DFT results

With PBEsol + Boltzmann transport with a constant relaxation time, we obtain for YRu2Ge2 [#139] (r2SCAN-relaxed structure) (remark: the same calculation in r2SCAN missed its lab check on Hall coefficients for a constant mean free path) an ordinary Hall coefficient R_0 at 295 K in a weak field parallel to a (negative for electron-like carriers) of 2.84 ×10⁻¹⁰ m³/C, a weak-field ordinary Hall constant at 295 K for a c-axis field (positive if hole-like) of 0.909 ×10⁻¹⁰ m³/C and a direction-averaged initial slope dρ_H/dB of the ordinary Hall resistivity at 295 K (negative if electron-like) of 2.20 ×10⁻¹⁰ m³/C.

Calculations on Y3Cu4Si4 [#71] (r²SCAN geometry, a < b < c setting) with r2SCAN + spin-orbit coupling + Boltzmann transport with a constant mean free path (remark: the same calculation in r2SCAN missed its lab check; so anisotropic that a polycrystal's value can lie far from the mean) yield an ordinary Hall coefficient R_0 at 295 K in a weak field parallel to a (negative for electron-like carriers) of 4.43 ×10⁻¹⁰ m³/C, a low-field Hall coefficient R_0 for H ∥ b at T = 295 K of 7.28 ×10⁻¹⁰ m³/C, a weak-field ordinary Hall constant at 295 K for a c-axis field (positive if hole-like) of 12.4 ×10⁻¹⁰ m³/C and a direction-averaged initial slope dρ_H/dB of the ordinary Hall resistivity at 295 K (negative if electron-like) of 8.05 ×10⁻¹⁰ m³/C.

With r2SCAN + spin-orbit coupling + Boltzmann transport with a constant relaxation time, we obtain for cubic perovskite SrNbO3 (r2SCAN-relaxed structure) (remark: the same calculation in r2SCAN missed its lab check on Hall coefficients for a constant mean free path) an ordinary R_H at 295 K (low-field limit, negative if electron-like) of -3.03 ×10⁻¹⁰ m³/C.

With PBEsol + Boltzmann transport with a constant mean free path, we obtain for W2OsB2 [#58] (r2SCAN-optimized geometry with lattice parameters c < a < b) (remark: the same calculation in r2SCAN missed its lab check; the mean Hall coefficient's sign depends on the scattering that is assumed) an ordinary Hall coefficient R_0 at 295 K in a weak field parallel to a (negative for electron-like carriers) of 0.450 ×10⁻¹⁰ m³/C, a low-field Hall coefficient R_0 for H ∥ b at T = 295 K of 1.31 ×10⁻¹⁰ m³/C, a weak-field ordinary Hall constant at 295 K for a c-axis field (positive if hole-like) of -0.106 ×10⁻¹⁰ m³/C and a direction-averaged initial slope dρ_H/dB of the ordinary Hall resistivity at 295 K (negative if electron-like) of 0.551 ×10⁻¹⁰ m³/C.

With r2SCAN + spin-orbit coupling + Boltzmann transport with a constant mean free path, we obtain for MoAl4 [#8] (r2SCAN-optimized geometry with lattice parameters c < a < b) (remark: the same calculation in r2SCAN missed its lab check; the mean Hall coefficient's sign depends on the scattering that is assumed; so anisotropic that a polycrystal's value can lie far from the mean) a direction-averaged initial slope dρ_H/dB of the ordinary Hall resistivity at 295 K (negative if electron-like) of 5.66 ×10⁻¹⁰ m³/C.

With HSE06 + Boltzmann transport with a constant relaxation time, we obtain for YRh3C [#221] (r2SCAN-relaxed structure) (remark: the same calculation in r2SCAN missed its lab check on Hall coefficients for a constant mean free path; the mean Hall coefficient's sign depends on the scattering that is assumed) an ordinary R_H at 295 K (low-field limit, negative if electron-like) of 37.0 ×10⁻¹⁰ m³/C.

Calculations on YMo6Se8 [#148] (r2SCAN-relaxed structure) with LAK + Boltzmann transport with a constant mean free path (remark: the same calculation in r2SCAN missed its lab check; the mean Hall coefficient's sign depends on the scattering that is assumed; so anisotropic that a polycrystal's value can lie far from the mean) yield an ordinary Hall coefficient R_0 at 295 K in a weak field parallel to a (negative for electron-like carriers) of 10.9 ×10⁻¹⁰ m³/C, a weak-field ordinary Hall constant at 295 K for a c-axis field (positive if hole-like) of -29.6 ×10⁻¹⁰ m³/C and a direction-averaged initial slope dρ_H/dB of the ordinary Hall resistivity at 295 K (negative if electron-like) of -2.63 ×10⁻¹⁰ m³/C.

Calculations on Pt3Al [#140] (r2SCAN-relaxed structure) with HSE06 + Boltzmann transport with a constant relaxation time (remark: the same calculation in r2SCAN missed its lab check on Hall coefficients for a constant mean free path; the lattice has imaginary phonons at 295 K in one or more functionals; the mean Hall coefficient's sign depends on the scattering that is assumed) yield an ordinary Hall coefficient R_0 at 295 K in a weak field parallel to a (negative for electron-like carriers) of 0.682 ×10⁻¹⁰ m³/C, a weak-field ordinary Hall constant at 295 K for a c-axis field (positive if hole-like) of 2.07 ×10⁻¹⁰ m³/C and a direction-averaged initial slope dρ_H/dB of the ordinary Hall resistivity at 295 K (negative if electron-like) of 1.15 ×10⁻¹⁰ m³/C.